Computed values

Compound & Symmetry & Case & Functional & Remark & Result & measured \\
\hline
Fr$_{4}$OCl$_{2}$ & #139 & fluorine substituting for oxygen, substituted fraction x = 1/5 & PBEsol & doubtful: the moment doesn't fit the electron count, so bands are partly filled on this k-mesh & theoretical max. energy gap near E$_{F}$ 0.242 eV; theoretical highest occupied to lowest unoccupied eigenvalue gap 0.000 eV & - \\
Ga$_{6}$AlP$_{3}$As$_{4}$ & #44 & zinc substituting for gallium (site 1 of 6), substituted fraction x = 1/12 & HSE06 & - & theoretical max. energy gap near E$_{F}$ 1.735 eV; theoretical highest occupied to lowest unoccupied eigenvalue gap 0.000 eV & - \\
SrLa$_{2}$ZrO$_{6}$ & #146 & neutral strontium-on-lanthanum antisite (site 1 of 2), 70-site supercell & HSE06 & - & theoretical max. energy gap near E$_{F}$ 5.462 eV; theoretical highest occupied to lowest unoccupied eigenvalue gap 0.081 eV; cell spin magnetic moment 1 μ_B; largest on-site spin moment 0.155 μ_B & - \\
ordered W$_{0.5}$Mo$_{0.5}$S$_{1.25}$Se$_{0.75}$ & #8 & - & rVV10 & - & theoretical max. energy gap near E$_{F}$ 0.786 eV; theoretical highest occupied to lowest unoccupied eigenvalue gap 0.786 eV & - \\
ordered Sc$_{0.125}$In$_{0.875}$N & #12 & arsenic substituting for nitrogen (site 1 of 4), substituted fraction x = 1/16 & HSE06 & - & theoretical max. energy gap near E$_{F}$ 0.410 eV; theoretical highest occupied to lowest unoccupied eigenvalue gap 0.410 eV & - \\
Mg$_{2}$CuGaS$_{4}$ & #121 & cadmium substituting for copper, substituted fraction x = 1/5 & WC & - & theoretical max. energy gap near E$_{F}$ 1.219 eV; theoretical highest occupied to lowest unoccupied eigenvalue gap 0.000 eV & - \\
HfPt4S4Se6 & Cm & Te substituting for Se (site 3 of 6), 1 in 12 & HSE06+D3(BJ) & - & theoretical max. energy gap near E$_{F}$ 0.649 eV; theoretical highest occupied to lowest unoccupied eigenvalue gap 0.649 eV & - \\
α-bismuth ferrite & - & potassium substituting for bismuth, substituted fraction x = 1/8 & DD-r2SCANH & - & theoretical max. energy gap near E$_{F}$ 1.296 eV; theoretical highest occupied to lowest unoccupied eigenvalue gap 1.296 eV; cell spin magnetic moment 2 μ_B; largest on-site spin moment 4.051 μ_B & - \\
BaCuP2O7 & P-1 & Sr substituting for Ba, 1 in 4 & HSE12 & doubtful & theoretical max. energy gap near E$_{F}$ 4.982 eV & - \\
delafossite YCuO$_{2}$ & #166 & niobium substituting for copper, with 14.3% niobium & HSE06 & doubtful: the cells may differ in a second way, such as a distortion that only some of them made, so their differences needn't come from the stated change & theoretical max. energy gap near E$_{F}$ 1.264 eV; theoretical highest occupied to lowest unoccupied eigenvalue gap 1.264 eV; largest on-site spin moment 0.879 μ_B & undoped YCuO2 (phase not stated): optical gap 3.5 eV \\
beta-iron disilicide & - & - & LDA & - & theoretical max. energy gap near E$_{F}$ 0.622 eV; theoretical highest occupied to lowest unoccupied eigenvalue gap 0.622 eV & band gap 0.87 eV (direct, optical absorption) \\
ordered Mg$_{0.375}$Zn$_{0.625}$S$_{0.875}$Se$_{0.125}$ & #156 & - & LDA & - & theoretical max. energy gap near E$_{F}$ 1.822 eV; theoretical highest occupied to lowest unoccupied eigenvalue gap 1.822 eV & - \\
MnPdO$_{4}$ & #14 & neutral oxygen vacancy (next to 2 Mn and 1 Pd), 36-site supercell & r2SCAN+rVV10 & - & theoretical max. energy gap near E$_{F}$ 0.311 eV; theoretical highest occupied to lowest unoccupied eigenvalue gap 0.311 eV & - \\
ordered Cd$_{0.5}$Hg$_{0.5}$S & #166 & gold substituting for mercury, substituted fraction x = 1/7 & HSE06 & - & theoretical max. energy gap near E$_{F}$ 1.613 eV; theoretical highest occupied to lowest unoccupied eigenvalue gap 0.000 eV & - \\
MgZnGe3O8 & Cm & - & HSE06 & - & theoretical max. energy gap near E$_{F}$ 4.814 eV; theoretical highest occupied to lowest unoccupied eigenvalue gap 4.814 eV & - \\
MnCl2Br2 & P-1 & Re substituting for Mn, 1 in 6 & DD-r2SCANH & - & theoretical max. energy gap near E$_{F}$ 0.769 eV; theoretical highest occupied to lowest unoccupied eigenvalue gap 0.769 eV; cell spin magnetic moment 18 μ_B; largest on-site spin moment 3.527 μ_B & - \\